Pd<sub>5</sub>AuZn<sub>6</sub> (No. 65) by r2SCAN → mean Bader basin volume (Pd) 16.7 Å³, mean Bader basin volume (Au) 19.2 Å³, mean Bader basin volume (Zn) 11.3 Å³